Calculated properties

amorphous mixed oxide of indium, gallium and zinc in the atomic proportions 3:1:2, In atom (with a share of the trapped electrons; neighbours O at 2.08, 2.14, 2.19, 2.29 and 2.43 Å; nearest metal Ga at 2.85 Å; 2.31 Å from the defect) at an O vacancy (charge 0; the missing O was bonded to 3 In and 1 Ga; nearest metals In at 1.5 Å, Ga at 1.8 Å, In at 2.3 Å, In at 2.4 Å and Zn at 3.0 Å) by HSE06 on r2SCAN geometries (remark: such values missed their lab check, which had only other elements; a learned potential made the glass; it may ionize in a larger cell) -> ¹¹⁵In nuclear quadrupole coupling constant (C_Q) 258 MHz, asymmetry η<sub>Q</sub> of the quadrupole coupling tensor 0.43
low-cristobalite SiO<sub>2</sub>(101) (single-silanol coverage: 4.9 nm⁻²), band of the Si-O stretch of OH bonded to Ru and Si (mixed with the bend of CH bonded to two C and Ru; one mode per cell) at the reacting site before the step O-Ru(C5H5)* + H2O + H2O → O-Ru(OH)* + CpH + H2O (earlier: RuCp2 binds at O-H and loses Cp as CpH), 1.6 nm² cell by DFT-PBEsol -> average interatomic distance in the bonds that stretch 1.671 Å
monoclinic gallium oxide, Ge–Ca complex (GeGa–CaGa), charge +1, spin 1/2, on the Ga site with 4 O at a mean 1.84 Å and the Ga site with 6 O at a mean 2.00 Å, about C1 symmetry, nucleus: O with 3 Ga at 1.84 to 1.96 Å, 2.81 Å from the atom with the most spin by DFT-HSE06 -> isotropic hyperfine parameter a for ¹⁷O -11.6 MHz, ¹⁷O dipolar hyperfine coupling T (A∥ = a<sub>iso</sub> + 2T) -9.67 MHz, C<sub>Q</sub>(¹⁷O) 4.33 MHz, asymmetry of the EFG tensor 0.48, Voronoi spin population of the atom 0.053 electrons, local s-channel spin population (PAW-sphere projection) 0.002 electrons
hexagonal lanthanum oxide (space group P-3m1, trigonal), Fe-for-La substitution (FeLa), net spin 5 μB at charge 0 and 4 μB at charge -1 by HISS (remark: the host also self-traps holes; such values missed their lab check) -> vertical PL energy, valence band hole captured by the defect at q = -1 1.43 eV, vertical photoionization energy for hole emission from charge state 0 4.77 eV
Al7BN8 (space group Cm), Cd on Al's site, an ordered alloy, on the 4b site with 4 N neighbours at a mean 1.90 Å by DFT-r2SCAN -> no. of unpaired e⁻ (charge +3) 0.0, no. of unpaired e⁻ (charge +2) 1, no. of unpaired e⁻ (charge +1) 0.0, no. of unpaired e⁻ (charge 0) 1, no. of unpaired e⁻ (charge -1) 0.0
an extra Pt atom in organosilicate glass (SiCOH) with CH2 as a quarter of its bridges, Fermi level at mid-gap by PBEsol on r2SCAN geometries (remark: not checked against measurements; the glass is a bond-switching model) -> lowest-energy charge state 0.00 e
SiH<sub>4</sub>* → SiH<sub>3</sub>* + H* elementary reaction on Si-terminated PtSi ((011) facet, axes b < a < c) with an F precoverage of 5.7 per nm², 1.58 nm² cell by r2SCAN+rVV10//rev-vdW-DF2 (remark: the same calculation in rev-vdW-DF2 missed its lab check on clean surfaces' barriers; the layer has a lower arrangement that the search missed; the surface itself rearranges; counts from the reactant's rearranged layer; any barrier to entering the layer is left out) -> TS energy vs. gas-phase reactant 0.22 eV
Zn at the W(001)/TiN(001) coincidence interface, one solute atom per 0.80 nm², matched at 8:9 surface cells, rotated by 45°, TiN strained by -0.2% and -0.2% by RPBE (remark: not checked against measurements; an idealized interface, with no sites tried inside the TiN) -> segregation energy at the preferred site with respect to the substitutional position in bulk W (negative = exothermic) -1.60 eV
the reaction chd* → cyclo[CH2CHCHCHCHCH]* + H* on Mo(110) precovered with 3.6 N(CH3)2 per nm², 1.12 nm² cell, chd: 1,3-cyclohexadiene by rev-vdW-DF2 (remark: this method missed its lab check on clean surfaces' barriers; the layer rearranges into a higher form than its reference, and a lower one may exist; any barrier to entering the layer is left out) -> TS energy vs. gas-phase reactant -0.95 eV
m-zirconia, Nb–La complex (NbZr–LaZr), charge -1, spin 1/2, about C1 symmetry, nucleus: O with 1 Zr at 2.02 Å, 1 Nb at 2.03 Å and 1 La at 2.41 Å, 2.03 Å from the atom with the most spin by PBEsol on HSE06 geometries -> isotropic hyperfine parameter a for ¹⁷O 4.64 MHz, ¹⁷O dipolar hyperfine coupling T (A∥ = a<sub>iso</sub> + 2T) -3.29 MHz, C<sub>Q</sub>(¹⁷O) -1.62 MHz, Voronoi spin population of the atom 0.036 electrons
single W adatom on Cu(111) with Sb in a quarter of its top layer by RPBE (remark: the same calculation in r2SCAN+rVV10 missed its lab check on metal adatoms; the adatom is metastable, as it's lower once it enters or rearranges the surface; functionals disagree on its spin; the added element's arrangement is assumed) -> ΔE<sub>ads</sub> from the free atom (negative = exothermic) -3.104 eV
α-gallium nitride, interstitial Ta (Ta<sub>i</sub>), net spin 0 μB at charge +5 and 1 μB at charge +4 by DD-r2SCAN (remark: the same atoms are lower as another defect; an unsure charge correction; such values missed their lab check) -> emission linewidth at 0 K for electron capture by the +5 charge state 0.42 eV
Co at the fcc Ir Σ9 (114)[1-10] symmetric tilt GB, substituting on the most compressed Ir site, one solute atom per 1.25 nm² by DFT-r2SCAN (remark: this method missed its lab check) -> solute segregation energy, referenced to a substitutional site in bulk Ir (negative values favour segregation) 0.00 eV
amorphous mixed oxide of indium, gallium and zinc in the atomic proportions 1:4:1, Ga atom (bonded to 4 O; 3.72 Å from the defect) at an O vacancy holding one H (charge -1; as H on metal; the missing O was bonded to 1 In and 2 Ga; nearest metals In at 1.8 Å, Ga at 1.8 Å, Ga at 2.4 Å, Ga at 3.2 Å and Ga at 3.3 Å) by DFT-r2SCAN (remark: such values missed their lab check; a learned potential made the glass; metals trap two of the electrons, and in HSE06 such forms are almost never as stable as charge +1) -> ⁷¹Ga C_Q 18.0 MHz, asymmetry η<sub>Q</sub> of the quadrupole coupling tensor 0.78
the gas-phase dissociative electron attachment e⁻ + Ti(tBu)(OMe)3 → Ti(tBu)(OMe)2 + OCH3⁻ by B2GP-PLYP-D3(BJ)//ωB97X-D3(BJ) (remark: not checked against measurements) -> minimum energy thermochemically required for the reaction at 0 K 3.19 eV
zinc-blende silicon carbide, Cu-for-Si substitution (CuSi), 3C polytype, charge +1, spin 1, about C3v symmetry, nucleus: Si with 4 C at 1.87 to 1.89 Å, 3.11 Å from the atom with the most spin, mean of 6 alike by r2SCAN on HSE06 geometries (remark: the isotropic part lacks core polarization) -> isotropic hyperfine constant a(²⁹Si) 6.07 MHz, anisotropic ²⁹Si hyperfine constant b (A∥ = a + 2b) -0.73 MHz
one N atom replacing one O atom in amorphous In-Ga-Zn oxide (In:Ga:Zn atomic ratio 1:1:4), at an O site originally bonded to Ga at 1.83 Å, Zn at 1.98 Å, In at 2.05 Å, Fermi level at the conduction band minimum, against ½N2 and ½O2 by HISS (remark: a learned potential made the glass; not checked against measurements, and a related check on crystals missed; one site in one model; includes a lasting rearrangement of the glass) -> energy required to form the defect in charge state +1 5.57 eV
TaN (tantalum nitride) (space group P-62m, hexagonal), Sn-for-N substitution (SnN) by DFT-r2SCAN (remark: not checked against measurements; may not be converged with the cell's size) -> solution energy of Sn relative to bulk Sn and N<sub>2</sub> 11.76 eV
o-hafnium oxide (space group Pca2<sub>1</sub>, orthorhombic), Al–Al complex (AlHf–AlHf), charge -1, spin 1/2, about C1 symmetry, nucleus: Al with 6 O at 1.86 to 2.03 Å, part of the defect, 1.86 Å from the atom with the most spin by PBEsol on HSE06 geometries (remark: this charge is never the stable one; the electron may be partly the host's own; the isotropic part lacks core polarization) -> ²⁷Al isotropic hyperfine coupling constant -25.4 MHz, b(²⁷Al) = (A<sub>∥</sub> − A<sub>iso</sub>)/2 1.15 MHz
a shorted capacitor of wurtzite AlN (0001) between TaC(110) electrodes, 8 cation planes thick, rock-salt TaC strained to fit the film, abrupt single-domain model, at the interface that the polarization points away from by r2SCAN+rVV10 (remark: not checked against measurements; an electrode reconstructed) -> surface density of contacts between the film's N and the electrode's C 2.4 per nm², shortest N(film)–C(electrode) distance 1.47 Å, mean separation of film N and electrode C atoms in contact across the interface 1.50 Å, surface density of contacts between the film's N and the electrode's Ta 12.0 per nm², shortest N(film)–Ta(electrode) distance 2.16 Å, mean separation of film N and electrode Ta atoms in contact across the interface 2.43 Å
adsorbed HfCp(N(CH<sub>3</sub>)<sub>2</sub>)3 on the Hf–N-terminated (100) surface of HfN by rev-vdW-DF2 (remark: this method missed its lab check; some starts fell apart, so it may be short-lived) -> energy of formation from gaseous Hf(N(CH<sub>3</sub>)<sub>2</sub>)3Cp -2.34 eV, E<sub>f</sub> (vs. Hf(s), CH<sub>4</sub>(g), NH<sub>3</sub>(g), H<sub>2</sub>(g)) 6.75 eV
N_O with added H near the a-Al<sub>2</sub>O<sub>3</sub>/a-In<sub>3</sub>GaZn<sub>2</sub>O<sub>8</sub> interface, 6.9 Å into the amorphous In3GaZn2O8 from interface 1 by DFT-HSE06 (remark: one site in one model; includes a wider rearrangement of the stack; an unsure charge correction; its depth differs with its charge; not checked against measurements) -> passivation energy with respect to molecular H<sub>2</sub> for E<sub>F</sub> at midgap of amorphous In<sub>3</sub>GaZn<sub>2</sub>O<sub>8</sub> (exothermic < 0) -2.15 eV
MgO (magnesium oxide) (space group Fm-3m, cubic), Ti–Li complex (TiMg–LiMg), charge 0, spin 1/2, about Cs symmetry, nucleus: O with 5 Mg at 2.11 to 2.13 Å and 1 Ti at 2.13 Å, 2.13 Å from the atom with the most spin by DFT-HSE06 -> smallest-magnitude principal value of the ¹⁷O hyperfine tensor 4.24 MHz, intermediate-magnitude principal value of the ¹⁷O hyperfine tensor 4.52 MHz, principal component of A(¹⁷O) with the largest absolute value -5.97 MHz, core contribution to the ¹⁷O Fermi contact term 1.58 MHz
transition state of the gas-phase protolysis Rh(CH2CHCHCH2)Cp + CH3C(O)OH → Rh(CH2CHCHCH2)(CH3C(O)O) + CpH, singlet path by ωB97X-D3(BJ) -> d(Rh–C) of the breaking bond 2.31 Å, Mayer bond order of the breaking Rh–C bond 0.82, d(H–O) of the breaking bond 1.26 Å, Mayer bond order of the breaking H–O bond 0.42, forming Rh–O bond length 2.11 Å, BO_Mayer(Rh–O) of the forming bond 0.34